[DFT (r2SCAN)] Cu₃Al (Pmmn), freestanding 0.63-nm-thick (100)-oriented thin film, 3 atomic planes thick, axes chosen so that a is shorter than b (remark: this method missed its lab check on elements' work functions): WF = 4.81 eV
[r2SCAN+rVV10] initially clean Rh(100) after adsorption of 0.9 N atoms per nm², periodic surface cell, 1.15 nm² in area (remark: its electronic state is in doubt; this method missed its lab check on level shifts): work function (WF) = 5.25 eV, ΔWF vs. unmodified surface = 0.05 eV
[PBEsol on rescaled r2SCAN geometries] Mo₃Si (Pm3̄n), freestanding [100]-oriented nanowire, 0.78 nm in diameter,, Mo₁₂Si₄ per period, 16 atoms in total (remark: this method missed its lab check on elements' work functions): WF = 4.42 eV
[RPBE//r2SCAN+rVV10] initially clean Au(111) after adsorption of 20.6 O atoms per nm², periodic surface cell, 0.87 nm² in area (remark: a rebuilt layer, which a real surface needn't reach; r2SCAN+rVV10 missed its lab check on level shifts): work function (WF) = 6.53 eV, ΔWF vs. unmodified surface = 1.53 eV
[PBEsol on rescaled r2SCAN geometries] HfSi₂ (Cmcm), freestanding 1.18-nm-thick (110)-oriented thin film, 20-layer slab, Si-terminated on both sides, outermost Si–Si interlayer spacing 0.38 Å before relaxation (remark: this method missed its lab check on elements' work functions): WF = 4.90 eV
[r2SCAN+rVV10] initially clean Al(100) after adsorption of 12.6 I atoms per nm², periodic surface cell, 1.27 nm² in area (remark: a lower structure may exist; a rebuilt layer, which a real surface needn't reach; this method missed its lab check on level shifts): work function (WF) = 5.34 eV, ΔWF vs. unmodified surface = 0.92 eV
[RPBE//r2SCAN+rVV10] initially clean Ru(101̄0) after adsorption of 8.7 Br atoms per nm², periodic surface cell, 0.92 nm² in area (remark: r2SCAN+rVV10 missed its lab check on level shifts; r2SCAN+rVV10's magnetism here may be an artefact): work function (WF) = 4.26 eV, ΔWF vs. unmodified surface = -0.31 eV
[RPBE on rescaled r2SCAN geometries] OsAl (Pm3̄m), freestanding 2.97-nm-thick (110)-oriented thin film, number of atomic layers N = 14 (remark: this method missed its lab check on elements' work functions): WF = 4.73 eV
[DFT (r2SCAN)] ZrSi2 (Cmcm), free-standing 2.48 nm thick (010) film, 16 atomic layers, both faces Si-terminated and cut 2.14 Å above the next Zr layer (remark: this method missed its lab check on elements' work functions): WF = 5.38 eV
[DFT (r2SCAN)] RhSi (P2₁3), freestanding [111]-oriented nanowire, 1.3 nm in diameter,, Rh₄₂Si₄₂ per period, 84 atoms in total (remark: this method missed its lab check on elements' work functions; partly reconstructed from the ideal cut): WF = 4.72 eV
[RPBE on rescaled r2SCAN geometries] Ti (P6₃/mmc), freestanding 0.93-nm-thick (0001)-oriented thin film, number of atomic layers N = 4 (remark: this method missed its lab check on elements' work functions; the relaxation wasn't fully converged): WF = 4.00 eV
[rev-vdW-DF2] CH₃C(ads) on RuAl(110), mixed Al–Ru termination, slab area 1.01 × 10⁻¹⁴ cm² per cell: WF at 8.9 per nm² = 3.31 eV, Bader net charge per adsorbed species (mean) at 8.9/nm² = -0.71 e, WF at 9.9 per nm² = 3.38 eV, Bader net charge per adsorbed species (mean) at 9.9/nm² = -0.78 e
[PBEsol on rescaled r2SCAN geometries] Nb3Al (Pm-3n), free-standing 0.42 nm diameter [100] nanowire, 4 atoms per repeat, as AlNb3 (remark: this method missed its lab check on elements' work functions; counted from a Fermi level inside its gap): WF = 3.86 eV
[rev-vdW-DF2] adlayer of C₂H₅ on the Al-terminated (100) surface of NiAl, slab area 1.0 × 10⁻¹⁴ cm² per cell: WF at 1.0 per nm² = 4.17 eV, Bader net charge per adsorbed species (mean) at 1.0/nm² = -0.76 e, WF at 3.0 per nm² = 4.10 eV, Bader net charge per adsorbed species (mean) at 3.0/nm² = -0.75 e, WF at 4.0 per nm² = 4.05 eV, Bader net charge per adsorbed species (mean) at 4.0/nm² = -0.74 e
[RPBE on rescaled PBEsol geometries] Ni (Fm3̄m), freestanding 0.73-nm-thick (110)-oriented thin film, number of atomic layers N = 6 (remark: this method missed its lab check on elements' work functions): WF = 4.20 eV
[RPBE on rescaled r2SCAN geometries] MoP (P-6m2), free-standing 3.02 nm thick (0001) film, 19 atomic layers, both faces Mo-terminated, with 5.5 F atoms/nm² adsorbed in an ordered layer on the top face (remark: this method missed its lab check on elements' work functions): WF (avg. of top and bottom faces) = 4.22 eV